| Compound | Space group | Functional | Mean density of states in a window of roughly ±0.2 eV centred on EF [states/eV per atom] |
|---|---|---|---|
| V2TaTiC4 | C2/m | GGA-PBE | 0.437 |